At the r2SCAN+U level, quadruple perovskite NaMn₇O₁₂ [Im3̄, No. 204] shows a ħω_p (intraband, unscreened) of 2.72 eV, a solar absorptance of an opaque sample of 74 %, a VLT (10 nm film) of 70 % and an average interband dielectric loss factor ε″ over the 800–2500 nm band of 4.0.
According to DFT (r2SCAN), orthorhombic V₉GaGe₂ [Pmmm, No. 47] has a Fermi-level density of states of 1.24 per eV per atom.
According to DFT (r2SCAN), orthorhombic MgPtAl [Pnma, No. 62] has an unscreened plasma frequency of 5.84 eV, a Fermi velocity vF (rms) of 8.16 ×10⁵ m/s, a ρλ of 12.6 ×10⁻¹⁶ Ω m², a minimum plasma frequency of 5.31 eV, a plasma frequency along the direction where it is highest of 6.35 eV and a resistivity–mean free path product along the best axis of 10.4 ×10⁻¹⁶ Ω m².
According to hybrid DFT (HSE06), monoclinic LiCuP₂O₆ [C2/c, No. 15] has a calculated electronic band gap of 4.08 eV.
At the DFT (r2SCAN) level, orthorhombic ThNiCd [Cmcm, No. 63] shows a reflectance (λ = 450 nm) of 57 %, a reflectance (λ = 550 nm) of 60 %, a reflectance (λ = 633 nm) of 60 % and a reflectance (λ = 650 nm) of 60 %.
At the hybrid DFT (HSE06) level, hexagonal La₂NiSb₂ [P6₃/mmc, No. 194] shows a calculated electronic band gap of 0.00 eV.
According to r2SCAN shifted to the HSE06 gap, monoclinic K₂Ag₂PbF₆ [C2/m, No. 12] has a static refractive index n(0) of 1.65, a high-frequency dielectric constant ε∞ of 2.71, a real refractive index (589 nm) of 1.68, a static electronic birefringence of 0.034, a birefringence at a wavelength of 589 nm of 0.033 and an Abbe number of 28.
According to DFT (r2SCAN), stannite Cu₂ZnSnSe₄ has a Bader partial charge averaged over Cu sites of 0.42 e, a Bader partial charge averaged over Zn sites of 0.81 e, a Bader partial charge averaged over Sn sites of 1.22 e and a Bader partial charge averaged over Se sites of -0.72 e.
At the DFT (r2SCAN) level, PaRu3H [Pm-3m] shows a Pa 6d partial density of states at the Fermi level per eV per Pa atom of 0.41, a Pa 5f partial density of states at the Fermi level per eV per Pa atom of 0.32, a Ru 4d partial density of states at the Fermi level per eV per Ru atom of 0.71 and a H 1s partial density of states at the Fermi level per eV per H atom of 0.017.
At the r2SCAN+rVV10 level, orthorhombic Y₄SiBr₆ [Pbam, No. 55] shows an Y 4d orbital occupancy per atom of 1.8, an occupied Y 4d band centre relative to EF of -3.28 eV, a Si 3p orbital occupancy per atom of 3.2, an occupied Si 3p band centre relative to EF of -2.23 eV, a Br 4p orbital occupancy per atom of 5.4 and an occupied Br 4p band centre relative to EF of -5.22 eV.
At the DFT (r2SCAN) level, monoclinic Fe₃PdPt₆ [P2₁/m, No. 11] shows an unsigned on-site spin magnetic moment (Pd, w/ SOC) of 0.14 μB, an unsigned on-site spin magnetic moment (Pt, w/ SOC) of 0.35 μB and a net spin magnetisation including spin-orbit coupling of 11.91 μB per formula unit.
At the r2SCAN+rVV10 level, monoclinic Tl₂TiI₄Cl₂ [C2/m, No. 12] shows an E_above_hull of 16 meV/atom, a crystal binding energy relative to isolated atoms of 3.09 eV per atom, a volumetric mass density of 5.74 g/cm³ and a formation energy per atom including spin-orbit coupling of -1.038 eV per atom.